Simulation summary

Ag2PdH2 (space group I4/mmm) by DFT (PBEsol) -> formation energy 0.06 eV/atom
thortveitite-type Mg<sub>2</sub>P<sub>2</sub>O<sub>7</sub> by DFT (PBEsol) -> formation energy -2.65 eV/atom
NiGa<sub>2</sub>O<sub>4</sub> (space group I4/mmm) by r2SCAN meta-GGA -> formation energy -1.03 eV/atom
HfSi<sub>3</sub>O<sub>8</sub> (space group Fmm2) by DFT (PBE) (remark: doubtful: it includes the strain energy of another functional's geometry) -> formation energy -2.86 eV/atom
GeSi<sub>7</sub>C<sub>8</sub> (space group P3m1) by WC (remark: doubtful: it includes the strain energy of another functional's geometry) -> formation energy -0.17 eV/atom
WS<sub>3</sub> (space group P4/ncc) by PW91 (remark: doubtful: it includes the strain energy of another functional's geometry) -> formation energy -0.37 eV/atom
BaCO3 (space group R3m) by DFT (PBEsol) -> formation energy -2.33 eV/atom [experiment: BaCO3 (witherite, Pnma): formation enthalpy -1213 kJ/mol (298 K)]
Zr<sub>2</sub>TiMoSe<sub>8</sub> (space group P2/m) by PET-OMat-S (machine-learned potential) (remark: doubtful: it includes the strain energy of another functional's geometry) -> formation energy -1.00 eV/atom
Sc<sub>5</sub>In<sub>2</sub>N<sub>7</sub> (space group Immm) by PET-OMAD-S (machine-learned potential) -> formation energy -1.42 eV/atom
Hf<sub>4</sub>ZrC<sub>4</sub>P (space group R3m) by DFT (PBE) -> formation energy -1.05 eV/atom
CoNiSi2 (space group Pmn21) by LAK (remark: doubtful: it includes the strain energy of another functional's geometry) -> formation energy -0.25 eV/atom
InBNBi (space group Cm) by PBE+D3(BJ) -> formation energy 0.39 eV/atom